First-principles data

Q: What does r²SCAN+rVV10 give for Tl3VSe2S2 (space group Fmm2)?
A: The effective static dielectric constant seen by a point charge is 20.4.

Task: estimate the r²SCAN+rVV10 result for ZnBe2S3 (space group Cmc21).
Answer: effective static dielectric constant seen by a point charge 7.7

Task: estimate the r2SCAN meta-GGA result for calciotantite (CaTa4O11).
Answer: effective static dielectric constant seen by a point charge 36.9

Task: estimate the r2SCAN meta-GGA result for SrSbF5 (space group Pbcm).
Answer: effective static dielectric constant seen by a point charge 8.5